Simulation summary

We ran r2SCAN+rVV10 on Ge4Se3S (R3m) and found that its mass per unit volume is 5.03 g/cc, its signed distance to the hull of all other phases (positive above) is 14 meV atom⁻¹ and its crystal binding energy relative to isolated atoms is 3.67 eV/atom.

When aluminium fluoride (No. 227) (temperature: 300) is calculated with r2SCAN, the largest principal value of the r2SCAN BTE lattice thermal conductivity tensor at 300 K is 13.97 W/m·K, the average LTC at 300 K excluding isotope scattering, from r2SCAN Boltzmann transport calculations is 13.97 W/m·K, the four-phonon contribution to the total scattering rate of heat-carrying phonons at 300 K (BTE, r2SCAN) is 4.2 %, the thermal-conductivity-weighted median phonon mean free path at 300 K from r2SCAN BTE calculations is 52.9 nm, the aa component of the lattice thermal conductivity tensor at 300 K (BTE with r2SCAN force constants) is 13.97 W/m·K and the κ_L along b at 300 K (r2SCAN, phonon BTE) is 13.97 W/m·K. Experimentally, AlF3 (phase not stated) has a thermal conductivity of 0.31 W/(m K) (cross-plane, 0.194-0.544 um film on sapphire).

We ran HSE06 on Cs2Sn5Si3B16N16F24 (P1) and found that its calculated band-gap energy is 5.28 eV.

We ran r2SCAN on Fe4Ni3 (No. 2) and found that its largest local moment is 2.93 μB, its magnetization is 1.98 T, its modulus of the electron spin polarization P(E_F) is 60 % and its energy gain of the FM state over the most stable alternative spin configuration is 53 meV per magnetic atom.

We ran crystal optics for second-harmonic generation (r2SCAN+rVV10's bands, shifted to HSE06's gap) on Zn2GeSe4 (I-42m) (wavelength: 1550) and found that its optical birefringence at 1550 nm is 0.056 and its shortest wavelength generated by phase-matched frequency doubling is 916 nm.

We ran HSEsol on MgAl4Te7 (No. 1) and found that its calculated direct band gap is 2.08 eV, its calculated band gap in the presence of spin-orbit coupling is 1.84 eV, its mass per unit volume is 4.57 g/cc and its signed distance to the hull of all other phases (positive above) is 33 meV atom⁻¹.

We ran Ziman's formula (on r2SCAN's electron-phonon coupling, with PBEsol's spin-orbit correction) on HfTiB2 (No. 26) (spin-orbit: if heavy) and found that its temperature coefficient of the phonon-limited resistivity at 300 K (r2SCAN, with any spin-orbit correction) is 0.433 % per K.

When HfTi5N6 (C2/m) is calculated with r2SCAN, the bulk modulus B_0 is 287 GPa.